Simulation summary

crystal & case & functional & remark & result \\
\hline
chlorinated monoclinic HfO2(-111), with 2.3 terminal Cl and 6.9 bridging Cl per nm² & etch step *HfCl2 + *O + HF(g) + HF(g) → *HfCl2-F + *O-H + HF(g) (HF splitting its H-F bond over HfCl2 and O, with a second HF as the proton's relay), at a site where one Hf atom starts bonded to O at 1.98, O at 2.03, O at 2.06, O at 2.17, O at 2.31, Cl at 2.42, Cl at 2.73 Å, 1.31 nm² cell & transition-state theory on ωB97M-V//r²SCAN+rVV10 & not checked against measurements; a higher saddle may lie on the way; includes the strain of a crowded layer & log10 k (k in s⁻¹) at 25 °C, starting from the adsorbed state -11.5; log10 k (k in s⁻¹) at 250 °C, starting from the adsorbed state -2.2; log10 k (k in s⁻¹) at 600 °C, starting from the adsorbed state 2.7 \\
monoclinic ZrO$_2$ & chlorine-on-oxygen substitution, charge +2, spin 1/2, on the O site with 3 Zr at a mean 2.09 Å, about C1 symmetry, nucleus: O with 3 Zr at 2.15 to 2.33 Å and 1 Cl at 2.40 Å, with the most spin & r²SCAN on HSE06 geometries & this charge is never the stable one; in a test radical the isotropic part was over 25% off the all-electron value & isotropic ¹⁷O HFCC -83.8 MHz; b(¹⁷O) in A∥ = a + 2b -103 MHz \\
product complex for the gas-phase ligand-exchange reaction GaF$_3$ + AlH$_3$ → GaHF$_2$ + AlH$_2$F & in the singlet electronic state & ωB97X-D3(BJ) & - & Ga–F separation for the bond that undergoes scission in the reaction 3.67 Å; Ga–F Mayer BO (bond cleaved in the reaction) 0.00; Al–H separation for the bond that undergoes scission in the reaction 3.81 Å; Al–H Mayer BO (bond cleaved in the reaction) 0.00; Ga–H distance (bond formed in the reaction) 1.54 Å; bond order (Mayer) of the Ga–H bond formed on going from reactants to products 0.97 \\
bare Au(111) surface & ordered monolayer of the phosphonic acid C4H11O3P (R-PO(OH)2 → RPO3H* + ½ H2, R = butyl), surface density 4.58 molecules per nm², 1 in each cell & BEEF-vdW on rev-vdW-DF2 geometries & not checked against measurements; without the herringbone reconstruction & reaction energy per molecule relative to the uncoated surface and gas-phase molecules (negative = favorable) -0.18 eV; substrate workfunction (WF) before SAM deposition 5.34 eV \\